First-principles data

Task: estimate the PBE result for rhombohedral ordered CdS0.6Se0.4 in R3m.
Answer: formation energy per atom -0.62 eV/atom